Crystal & Case & Functional & Remark & Result \\
\hline
Sb interstitial in a-Ta$_{50}$Si$_{20}$N$_{30}$ & relaxed from the largest voids, site-averaged & RPBE on r2SCAN geometries & the same calculation in r2SCAN missed its lab check; a learned potential made the glass; an estimate, as the glass settled further at some sites; other atoms move most in some hops; single hops understate the barrier to diffusion & transition-state solution energy for the easiest hop, relative to bulk antimony 3.54 eV \\
Na interstitial in a-Ru$_{80}$P$_{20}$ & relaxed from the largest voids, site-averaged & PBEsol on r2SCAN geometries & not checked against measurements; a learned potential made the glass; other atoms move most in some hops & transition-state solution energy for the easiest hop, relative to bulk sodium 4.17 eV \\
an extra Re atom in amorphous Ru46W28N26 & relaxed from the largest voids, mean over sites & RPBE on r2SCAN geometries & the same calculation in r2SCAN missed its lab check; a learned potential made the glass; an estimate, as the glass settled further at some sites; single hops understate the barrier to diffusion & transition-state solution energy for the easiest hop, relative to bulk rhenium 2.50 eV \\